crystal	space group	case	functional	remark	result
(0001)-oriented wurtzite-type Al₀.₇₅Sc₀.₂₅N between Zr-terminated ZrB₂(0001) electrodes at zero bias	-	ZrB₂ of AlB₂ structure type constrained to the film's in-plane cell, ordered alloy 8 cationic layers thick with minority cations along zigzag chains, one domain, sharp interfaces	LDA on r2SCAN+rVV10 geometries	the same calculation in HSE06 missed its lab check; carriers spilled into the film in r2SCAN+rVV10, so barriers and fields reflect a pinned band edge, not the interface	electron barrier (interface that the polarization points away from) -0.12 eV; electron barrier (interface that the polarization points toward) 1.61 eV; hole barrier (interface that the polarization points away from) 3.80 eV; hole barrier (interface that the polarization points toward) 2.07 eV
am-InGaZnO₄ with a surface OH concentration of 6.9 per nm²	-	surface O atom (bonded to 2 H and 2 Zn; donating an H bond to F, donating an H bond to O; 0.1 Å below the adsorbate-free surface's top heavy atom) beside intact adsorbed WF6, 0.86 nm⁻² coverage	r2SCAN+rVV10	one small patch, and a learned potential made the glass; the surface is metastable, as it has a lower form; a bond of the surface opens	shortest bond length O-H 0.99 Å; longest bond length O-H 1.01 Å; shortest bond length O-Zn 2.10 Å; longest bond length O-Zn 2.24 Å; hydrogen-bond length from H to its acceptor (donated to O) 1.66 Å; hydrogen-bond length from H to its acceptor (donated to F) 1.67 Å
gas-phase dissociative ionization e⁻ + Sn(OMe)3 → Sn(OMe)2 + OCH3⁺ (rearranged) + 2 e⁻	-	-	CCSD(T)//ωB97X-D3(BJ)	not checked against measurements	thermochemical threshold energy at 0 K 8.37 eV
hydroxylated m-HfO₂(1̄11) with terminal and bridging OH coverages of 2.3 and 2.3 nm⁻²	-	C atom (in C4H10Al; bonded to 2 H, C and Al; C-C 1.54 Å, C-Al 1.97 Å) of the adsorbed product of the step O-H* + AlEt3 → O-AlEt2* + C2H6, 0.76 nm⁻² coverage	HSE06 ΔSCF on r2SCAN+rVV10 geometries	its lab check passed, but had no case like this; the product may have lower forms	core-level C 1s binding energy (from the vacuum level of the adsorbate-free surface, calibrated to one measured line) 288.35 eV
zinc blende gallium phosphide	F4̄3m	phosphorus monovacancy (V_P), defect charge of +3	HSE06 hybrid DFT	a lower structure may have been missed; this charge state may not be the stable one	distance from the vacant site to Ga (the 4 nearest Ga) 2.89 Å
amorphous In-Ga-Zn oxide (In:Ga:Zn = 2:2:1)	-	O atom (of a hydroxyl; neighbours Ga at 1.88 Å (which has 4 O), Ga at 1.96 Å (4 O); H at 0.991 Å; 0.99 Å from the defect) at interstitial H (charge +1; as a hydroxyl; nearest metals Ga at 2.4 Å, Ga at 2.4 Å, In at 2.9 Å, In at 3.1 Å and Ga at 3.1 Å)	LAK ΔSCF on r2SCAN geometries	a learned potential made the glass; without the cell's charged background, about 0.2 eV higher per unit of positive charge	core-level O 1s binding-energy shift (relative to its element's mean in the defect-free film) 1.81 eV
α-quartz silica	-	complex of P incorporated on the Si sublattice and a H interstitial (P_Si–Hᵢ), charge -1, spin 1/2, about C1 symmetry, nucleus: Si with 4 O at 1.59 to 1.63 Å, 2.96 Å from the atom with the most spin	HSE06 hybrid DFT	this charge is never the stable one; the isotropic part lacks core polarization	principal ²⁹Si hyperfine value (smallest in size) 5.31 MHz; principal ²⁹Si hyperfine value (middle in size) 6.48 MHz; principal ²⁹Si hyperfine value (largest in size) 7.07 MHz
CH₃CH₂C adsorbed on CsCl-type RuSi(110) with Ru/Si termination	-	-	rev-vdW-DF2	this method missed its lab check	formation energy (against CH4(g) and H2(g)) 2.44 eV